Calculated properties

ZrRhGa (Pnma) by SevenNet-l3i5 (machine-learned potential) => bulk modulus B 131 GPa
AuCo$_7$ (Fm$\bar{3}$m, cubic), lattice fixed to that of Co$_7$Cu by r2SCAN (remark: doubtful: two programs disagree under PBEsol) => bulk modulus B 281 GPa
VRbN$_2$ (Fd$\bar{3}$m, cubic) by SG4 => bulk modulus B 109 GPa
Cd$_3$Ir$_2$Sc$_3$ (P$\bar{6}$2m, hexagonal) by MACE-MPA-0 (machine-learned potential) => bulk modulus B 93 GPa
Pb$_7$La$_3$ (Cmmm, orthorhombic) by PET-OMat-S (machine-learned potential) => bulk modulus B 43 GPa
Sn$_3$Cu$_7$ (C2/m, monoclinic) by MACE-MPA-0 (machine-learned potential) => bulk modulus B 99 GPa
RhAuS$_2$ (P6$_3$/mmc, hexagonal) by N12 => bulk modulus B 116 GPa
SnSe2 (R-3m), on the lattice of ZrSe2 by rev-vdW-DF2 => bulk modulus B 33 GPa